{"compound": "SiO2(101) (α-cristobalite, single SiOH: 4.9 nm⁻²)", "system": "C atom (in C6H17N3Zr; bonded to 2 H, N and Zr) of the adsorbed product of the step O-Zr(NMe2)3* + O → O-Zr(NMe2)2(NMeCH2)* + OH (earlier: Zr(NMe2)4 binds at O-H and loses NMe2 as HNMe2), coverage 0.61 per nm²", "method": "r2SCAN ΔSCF on r2SCAN+rVV10 geometries", "remark": "not checked against measurements; the product may have lower forms; less sure, as electrons probably drifted into a level that the hole pulls down", "C 1s CLS relative to gas-phase Zr(NMe2)4 reference (C bonded to 3 H and N, mean over 8 atoms) [eV]": -1.22, "final-state (screening) part of the C 1s shift relative to C bonded to 3 H and N in gaseous Zr(NMe2)4, a mean over 8 such atoms [eV]": -1.72}